Computed values

perovskite SrZrO$_{3}$ with 2 Y substituting for Zr and 1 O vacancy per 8 formula units, lowest in energy of the configurations tested, no applied stress, space group Pm, referred to pseudocubic axes a ≤ b ≤ c by GGA-PBEsol (remark: not checked against measurements) -> lattice constant a 4.102 Å, lattice constant b 4.128 Å, lattice constant c 4.137 Å, volume per formula unit 70.05 Å³, mean bond angle at the anions that join octahedra 153.2 degrees, largest deviation of a cell angle from 90° 0.7 degrees